First-principles data

Within HSE06 on r²SCAN+rVV10 geometries, ilmenite-type GdAlO3 (stress-free, space group R-3) (remark: not checked against measurements; the ilmenite-type cell's phonons weren't tested; 4f levels left out) is found to have a calculated VBM–CBM gap of 6.2 eV.